First-principles data

* La2ScZn (P4mm): HSE06 computed VBM–CBM gap 0.0 eV
* Fr2SnI4 (I4/mmm), (100) facet, 6.1 Å film: HSE06 computed VBM–CBM gap 2.2 eV
* scheelite-type SrMoO4, cobalt-for-molybdenum substitution, 25% Co: AM05 total spin magnetic moment of the cell 1 μB, highest spin magnetic moment among all atomic sites 0.504 μB
* ordered Mg2IrGe0.5Si0.5 (P-6m2), arsenic-for-germanium substitution, 1 in 4: PBEsol ΔE_sub 0.0 eV